Calculated properties

r2SCAN's bands fitted to HSE06's (with spin-orbit coupling) predicts that 2H-CuScO2 in P63/mmc (temperature: 300, bands: hse06, carriers: holes, doping: 19) has a band gap of the bands used, in HSE06 with spin-orbit coupling of 3.66 eV.
r2SCAN, with independent particles predicts that the Sc-Pt-Sn compound ScPt6Sn in P4/mmm has a film's extinction coefficient k at 248 nm of 2.43 and a film's refractive index n at 248 nm of 1.81.
r²SCAN gives the (111) surface of MnCo3Ga4 in P4/mmm a work function of 4.56 eV.
HSE06 gives Ca2La2In2N in I4/mmm a magnetic moment of 0.00 μB per atom.
r²SCAN gives MgAg3Sn in Cmcm a formation energy of -0.02 eV per atom.
anisotropic Eliashberg theory in r2SCAN gives As2Nd3Se in Immm a superconducting temperature by anisotropic Eliashberg theory in r2SCAN, with any correction for spin-orbit coupling of 0.0 K.
r2SCAN+rVV10 predicts that bismuth scandium telluride (BiSc6Te5) in C2/m has a volume of 25.5 Å³ per atom.
HSE06 gives tungsten oxide (WO3) in Pbcm a theoretical band gap of 2.70 eV. In experiments on WO3 (P21/c), the band gap is 2.7 eV.
derived from AMSET without the carriers' screening of phonons (r2SCAN's bands fitted to HSE06's, with spin-orbit coupling), and from the phonons' Boltzmann equation (r2SCAN+rVV10) predicts that Ga2TeS2 in I41md has a peak figure of merit with electrons at 600 K for the lattice scaled from 300 K of 0.421.
HSE06 gives beta-B2O3 in Cmc21 a theoretical band gap of 10.64 eV. Experiment gives B2O3 (α, hexagonal, P3121) a band gap of 9.0 eV.
HSE06 gives the La-Cu-Bi compound La3Cu3Bi4 in I-43d a formation energy of -0.83 eV per atom.
r2SCAN+U predicts that magnesium manganese fluoride (Mg2MnF6) in P-31m has a lowest optical vibration at Γ of 144 cm⁻¹.
r2SCAN, for the best-conducting or the mean polarisation predicts that the Ca-Cu-Al compound Ca3Cu2Al7 in R-3m has an energy of the lowest plasmon for the best-conducting or the mean polarisation of 13.59 eV.
r²SCAN predicts that VAs6O12 in R-3 has a bulk modulus of 21 GPa.
full matrix elements in PBEsol, on HSE06's bands predicts that Ba2GeS2Se2 in Ama2 has an electron mobility from full matrix elements of 26 cm²/(V s) and a hole mobility from full matrix elements of 15 cm²/(V s).
r2SCANh gives defect chalcopyrite Ga2HgS4 (remark: without LO-TO splitting) a highest zone-center phonon of 369 cm⁻¹.
r²SCAN predicts that a (101) slab of La4O4S2Se in Amm2 has a surface energy of 0.72 J/m².
anisotropic Eliashberg theory in r2SCAN predicts that the La-In compound LaIn3 in Pm-3m has a superconducting temperature by anisotropic Eliashberg theory in r2SCAN of 1.5 K. Experimentally, it has a superconducting temperature of 0.71 K (L1_2).
r2SCAN+rVV10 gives bismuth rhodium sulfide (BiRhS) in P2_13 a volume of 19.4 Å³ per atom.
r²SCAN predicts that holmium ruthenium carbide (Ho3RuC4) in C2/m has a volume of 13.6 Å³ per atom.
TASK gives delafossite AgInO2 in R-3m a theoretical excess of the least direct gap over the band gap in TASK of 0.75 eV.
Boltzmann equation in the hybrid HSE06 gives Zn3InGaO6 in R3m a share of the lattice thermal conductivity that is tunnelling between modes at 300 K by the Boltzmann equation in HSE06 of 1.02 %, a ratio of the lattice thermal conductivity in HSE06 at 300 K in the best direction to that in the worst of 1.82, a lattice thermal conductivity in HSE06 at 300 K in the worst direction of 15.83 W/(m K), a mean width of the phonons, as a share of their frequency, in HSE06 at 300 K of 1.3 % and a mean lattice thermal conductivity at 300 K by the Boltzmann equation in HSE06 of 24.46 W/(m K).
r²SCAN predicts that a (0001) slab of lead scandium nitride (PbSc3N2) in P6_3/mmc has a surface energy of 1.67 J/m².
r²SCAN predicts that protactinium vanadium oxide (PaVO5) in Pbcm has a density of 6.38 g/cm³, an energy above competing phases of -26 meV/atom and a cohesive energy of 6.80 eV/atom.
Meep, on r2SCAN gives LaRhGa6 in P4/mmm a contrast of the mask's dense lines of 92.2 % and a mask's difference in best focus between two pitches of 12.0 nm.
HSE06, on the structure from r2SCAN+U, of the electrons alone, at long wavelengths predicts that calcium iron titanium oxide (CaFe3Ti4O12) in Im-3 has a birefringence of 0.000 and a refractive index of 2.404.
r²SCAN predicts that HfLiNO in P4/mmm has a density of 8.74 g/cm³, an energy above competing phases of 36 meV/atom and a cohesive energy of 6.25 eV/atom.
r²SCAN gives cobalt aluminum silicide (Co3AlSi5) in Imm2 a formation energy of -0.38 eV per atom.
r²SCAN predicts that La3Cu2 in I4/mmm has a magnetic moment of 0.00 μB per atom.
HSE06 predicts that copper molybdenum oxide (Cu2MoO5) in C2/m has an electronic permittivity of 3.87, a lowest optical vibration at Γ of 64 cm⁻¹ and a highest vibration at Γ, with the longitudinal shift of 1027 cm⁻¹.
r2SCAN with the coupling to phonons predicts that the Mg-In compound Mg5In2 in Ibam has a Sommerfeld coefficient γ in r2SCAN, with any correction for spin-orbit coupling of 7.71 mJ/(mol K²).
vdW-DF-cx predicts that ordered Sn0.5Ge0.5Se in R3m has a density of 5.97 g/cm³ and an energy above competing phases of 15 meV/atom.